DFT (LDA) predicts that TlHF2 (R-3m) (remark: without LO-TO splitting) has a top zone-centre optical mode of 1638 cm^-1.
PET-OMAD-S (machine-learned potential) gives intermetallic NbV5 (Cmmm, #65) (remark: without LO-TO splitting) a top zone-centre optical mode of 271 cm^-1.
PET-OMat-S (machine-learned potential) predicts that intermetallic Sc4Ru (I4/m, #87) (remark: without LO-TO splitting) has a top zone-centre optical mode of 255 cm^-1.
MACE-MPA-0 (machine-learned potential) gives wurtzite-stannite Cu2GeMnSe4 (remark: without LO-TO splitting) a top zone-centre optical mode of 235 cm^-1.